First-principles data

We ran r²SCAN+D3(BJ)-ATM on Sb substituting for As (site 2 of 2) in orpiment (diarsenic trisulfide) in P21/c (1 in 16) (remark: doubtful: it includes the strain energy of another functional's geometry) and found that its substitution energy is -0.2 eV. When Ag substituting for Sc in Sc4C3 in I-43d (1 in 16) is calculated with PET-MAD-S 1.6 (machine-learned potential), the substitution energy is 3.9 eV. When Be substituting for Ga (next to 3 As and 1 P) in InGa3PAs3 in P1 (1 in 12) is calculated with r²SCAN+rVV10, the substitution energy is 0.8 eV. When Ga substituting for Sn in SnSb2Te4 in R-3m (1 in 4) is calculated with rVV10, the substitution energy is 0.2 eV. When Fe substituting for Rh in ScRh2Ni in P4/mmm (1 in 16) is calculated with r²SCAN, the substitution energy is 0.7 eV. When Br substituting for S in TiS in P-6m2 (1 in 18) is calculated with GGA-PBEsol, the substitution energy is 2.2 eV. When W substituting for As (6-fold site) in monoclinic arsenic(III) telluride (1 in 12) is calculated with HSE (remark: doubtful: it includes the strain energy of another functional's geometry), the substitution energy is 0.7 eV. We ran PET-OMat-S (machine-learned potential) on Cu substituting for Zn (site 1 of 2) in Zn2SnSiAs4 in I-4 (1 in 8) and found that its substitution energy is 0.7 eV. When Ni substituting for Pd (site 2 of 4) in WPd9Zn2 in P4/mmm (1 in 36) is calculated with PET-OMat-S (machine-learned potential), the substitution energy is 0.4 eV. When N substituting for B in AlB2-type titanium diboride (1 in 16) is calculated with GGA-PBEsol, the substitution energy is 2.7 eV. We ran HSE on Hg substituting for Al (5-fold site) in Ca2Au4AgAl3 in C222 (1 in 9) and found that its substitution energy is 0.7 eV. When As substituting for Se in TaPtSe2Te2 in P-3m1 (1 in 8) is calculated with MACE-MPA-0 (machine-learned potential) (remark: doubtful: it includes the strain energy of another functional's geometry), the substitution energy is 0.4 eV.